CaTlBr3 in P21/m, sheet, 2 layers | HISS+SOC | calculated direct band gap 4.783 eV
(100) CsHO surface in Pnma, no. 62, 6.6-Å-thick slab | HSE06 | calculated direct band gap 3.778 eV